First-principles data

## Si–O bond cleavage in Si(OH)3-OSn(OH)3 (tin silicate cluster model) by HF2⁻ in aqueous solution, associative attack at 1 molar etchant, with 3 more water molecules included explicitly
LC-ωPBE-D3(BJ)/SMD//B3LYP-D4 results
remark: this method missed its lab check; in ωB97M-V/SMD it lies below a neighboring minimum, so is no barrier from that side; includes the metal's uptake of water; the metal may hold too few waters; forms with a further bridge, which can be much lower, were left out
ΔG‡(TS2, H transfer) measured from the separated reactants at 25 °C: -16.3 kJ mol⁻¹

## the gas-phase dissociative electron attachment e⁻ + SnCl(OMe) → SnCl + OCH3⁻
CCSD(T)//ωB97X-D3(BJ) results
remark: not checked against measurements
thermodynamic threshold energy at 0 K: 1.99 eV

## the gas-phase reaction Ir(acac)(chd) → Ir(chd) + acac, acac: acetylacetonato, chd: 1,3-cyclohexadiene
a collision-limit estimate on PBE0-D3(BJ) results
remark: not checked against measurements
log10 k_∞ (s⁻¹), upper bound, 200 °C: -32.9
log10 k_∞ (s⁻¹), upper bound, 300 °C: -23.4
log10 k_∞ (s⁻¹), upper bound, 400 °C: -16.7

## hydrogen-terminated silicon (110) surface with one H atom on each topmost Si, AsH3 adsorbed, surface cell area 1.25 nm², p = 10 Pa
transition-state theory on rev-vdW-DF2//r²SCAN+rVV10 results
remark: not checked against measurements
log10 of the equilibrium fractional coverage by the intact molecule at 250 °C, ignoring reactions: -9.0

## the reaction SiH2N(CH3)2* → N(CH3)2* + SiH2* on Ru/Si-terminated CsCl-type RuSi(110)
harmonic transition-state theory on RPBE//rev-vdW-DF2 results
remark: the saddle has no imaginary mode on a rigid slab
log10 k_fwd (s⁻¹) at 200 °C: 2.0
log10 k_fwd (s⁻¹) at 300 °C: 4.0
log10 k_fwd (s⁻¹) at 400 °C: 5.4
common logarithm of the rate constant of the back reaction in s⁻¹ per site, at 300 °C and unit coverages: 11.8

## the gas-phase silylation RuCl2(CO)3 + Si2H6 → Ru(SiH3)Cl(CO)3 + SiH3Cl
ωB97X-D3(BJ) results
r(Ru–Cl) of the reacting bond in the first reactant: 2.31 angstrom
Ru–Cl Mayer bond order in the first reactant (reacting bond): 0.95
Hirshfeld charge of Ru in the first reactant: 0.39 e
bond length r(Si–Si) for the reacting bond of reactant 2: 2.33 angstrom
Mayer bond order for the Si-Si bond of the second reactant that undergoes reaction: 0.95
Hirshfeld charge q(Si) at the reaction centre of the second reactant: 0.2 e

## polar orthorhombic (Pca21) ZrO2 with Ti on 6.25% of the cation sites, clamped to the polar phase's (111) plane at -1% biaxial strain, in its own lowest orientation, one quasi-random Zr30Ti2O64 cell
HSE06 on r²SCAN+rVV10 geometries results
remark: not checked against measurements
calculated energy band gap (counting any defect levels): 4.72 eV

## bare Ru(0001), (cyclopentadienyl)tris(dimethylamido)hafnium adsorbed on a full inhibitor layer of bis(dimethylamino)dimethylsilane (bound by SiMe2(NMe2)2 → SiC6H17N2* + ½ H2; 1.9 per nm²), 1.57 nm² cell
rev-vdW-DF2//r²SCAN+rVV10 results
remark: not checked against measurements
adsorption energy of the intact molecule, negative when bound: -0.66 eV

## reaction AlH(Cp)* → AlH* + (Cp)* on Al-terminated RuAl(100)
r²SCAN+rVV10//rev-vdW-DF2 results
remark: the same calculation in rev-vdW-DF2 missed its lab check; DFT didn't follow the whole path
forward activation barrier from the adsorbed reactant: 0.58 eV

## polar orthorhombic (Pca21) HfO2 with Ce on 6.25% of the cation sites, biaxially strained (+3%) (111) film, single Hf30Ce2O64 SQS, coherent polarization reversal by exchange of the polar and nonpolar spacer layers
r2SCAN results
remark: the same calculation in r2SCAN+rVV10 missed its lab check; real films switch at far lower fields
intrinsic switching field from the maximum slope of the energy path, forward: 9.6 MV/cm
E_c,int from the path's maximum slope, backward direction: 9.9 MV/cm

## Ta at the (310)[001] Σ5 STGB of bcc Mo, substituted for Mo, areal solute concentration 3.19 atoms/nm²
r²SCAN + Landauer transport results
remark: this method missed its lab check on pure metals' clean boundaries; the solute hardly binds there; the solute's site lies off the boundary plane; may not be converged
excess specific resistance relative to the clean boundary: 0.080 fΩ m²
AR: 0.748 fΩ m²
1 − T̄ (T̄ = mean electron transmission probability): 47.9 %
specific Landauer conductance (per unit area): 0.6400 ×10¹⁵ S/m²

## Sc-doped monoclinic HfO2 (P21/c) with Sc on 12.5% of cation sites and charge-compensating vacancies on 3.12% of O sites, coherent with the (001) plane of the polar phase at +2% biaxial strain, in its own most stable orientation, one SQS supercell (Hf28Sc4O62)
r²SCAN+rVV10 results
V per cation: 34.38 Å^3
σ_∥ (mean in-plane stress, tensile positive): 0.3 GPa

## amorphous-phase InGaZnO4, In atom (bonded to 5 O; 3.85 Å from the defect) at interstitial H (charge +1; as a hydroxyl; nearest metals Ga at 2.3 Å, In at 2.7 Å, In at 2.8 Å, Ga at 2.8 Å and In at 3.0 Å)
r2SCAN results
remark: not checked against measurements; a learned potential made the glass; without the cell's charged background, about 0.2 eV higher per unit of positive charge; with the core hole its sign may differ
In 1s BE shift (initial state only) vs. mean In BE of the defect-free film: -0.03 eV
initial-state indium 1s core-electron binding energy minus that of the same atom without the defect: 0.13 eV

## Si-Br acid hydrolysis of Si(SiH3)3-Br with H3O⁺ (halogen-etched Si cluster model, aqueous), associative attack at 1 molar etchant, with 3 more water molecules included explicitly
ωB97M-V/SMD//B3LYP-D4 results
remark: this method missed its lab check; probably too high, as the hydronium must stay beside the bond
adduct-intermediate electronic energy measured from the reactants at infinite separation: -20.7 kJ mol⁻¹
relative electronic energy of the product complex (separated reactants set to zero): -9.3 kJ mol⁻¹

## free-standing rutile (P42/mnm) TiO2(100) slab with 6 cation layers, uncovered surfaces
r²SCAN+rVV10 results
remark: not checked against measurements
average bond distance in metal layer 1 counting inward from the surface (mean of top and bottom): 1.882 angstrom
average bond distance in metal layer 2 counting inward from the surface (mean of top and bottom): 1.938 angstrom
average bond distance in metal layer 3 counting inward from the surface (mean of top and bottom): 1.948 angstrom

## α-cristobalite SiO2(101) surface with 2.4 OSi(CH3)3 and 2.4 OH groups per nm², reacted atomic O (turned into CH3O (with CH3 from the slab, on Si)), surface concentration Γ = 0.61 nm⁻²
r²SCAN on r²SCAN+rVV10 geometries results
remark: one of several forms of this termination; other products may be lower
change in the vacuum energy level from the adsorbate-free to the adsorbate-covered surface: -0.19 eV